Calculated properties

tetragonal AgGa4AlSe8 [No. 111]
functional: r2SCAN
directionally averaged hole effective mass (harmonic mean): 0.885 m0
VRH shear modulus G: 20.29 GPa
Hill-averaged Young's modulus: 52.01 GPa
elastic stiffness constant C11: 65.04 GPa
elastic stiffness constant C12: 40.93 GPa

monoclinic K3NaAu2As2 [No. 6]
functional: PBEsol
directionally averaged hole effective mass (harmonic mean): 1.077 m0

monoclinic Ta2O5 [No. 12], +2.4% strain along the [001] axis, no transverse cell relaxation
functional: PBEsol
directionally averaged hole effective mass (harmonic mean): 1.271 m0
energy difference ΔE with respect to the unstrained lattice: 0.702 meV per atom
applied uniaxial stress (σ > 0 for tension): 0.834 GPa

monoclinic CH7P7S4 [No. 7]
functional: r2SCAN+D3(BJ)
directionally averaged hole effective mass (harmonic mean): 2.801 m0

tetragonal AgCa2AlTe4 [No. 121]
functional: PBEsol
directionally averaged hole effective mass (harmonic mean): 2.286 m0

monoclinic K2PdHg2Cl8 [No. 12]
functional: r2SCAN
directionally averaged hole effective mass (harmonic mean): 3.986 m0

monoclinic InAl3As2P2 [No. 6], cell parameters taken from GaAl3As2P2
functional: vdW-DF2
directionally averaged hole effective mass (harmonic mean): 0.300 m0

orthorhombic LuHfNO2 [No. 74], at a pressure of 2.5 GPa
functional: PBEsol
directionally averaged hole effective mass (harmonic mean): 0.342 m0